When the hydrogen-silicon pair (H_i–Si_Ge) in germanium (Ge) (at the measured lattice, charge 0, spin 1/2, about C3v symmetry, nucleus: Ge with 4 Ge at 2.44 to 2.45 Å, 8.41 Å from the atom with the most spin, mean of 3 alike) is calculated with PBEsol on HSE06 geometries (remark: this charge is never the stable one; probably depends on the cell's size; the isotropic part lacks core polarization), the a_iso(⁷³Ge) is -13.0 MHz and the ⁷³Ge axial hyperfine parameter b (defined by A∥ = a + 2b) is -0.11 MHz.